| crystal | symmetry | method | remark | formation energy [eV/atom] |
|---|---|---|---|---|
| NbSi | P6₃/mmc | optB88-vdW | doubtful: it includes the strain energy of another functional's geometry | -0.2 |